compound  space group  functional  calculated Eg (direct) [eV]
Ca2P2O7  C2/m  PBEsol  5.535